Simulation summary

Q: What does PET-OMat-S (machine-learned potential) give for Au2CuIn in I4/mmm?
A: The formation enthalpy is -0.09 eV per atom.

Task: estimate the PBEsol result for Ba2SbAsO7 in Imma.
Answer: transverse sound velocity vt of the polycrystalline aggregate 3.484 km/s and Debye temperature from elastic wave velocities 480.6 K

Q: What does MACE-MPA-0 (machine-learned potential) give for Ir₅Al₄Ge in P4/mmm (+2% uniaxial deformation along [110]) (remark: without LO-TO splitting)?
A: The highest-frequency Γ mode without LO–TO splitting is 390 cm^-1.

Experiment gives BaO (Fm-3m) a band gap of 4.0 eV (rocksalt).
Q: What does evGW0@PBEsol give for rock-salt barium monoxide in Fm-3m?
A: The calculated band-gap energy is 3.54 eV.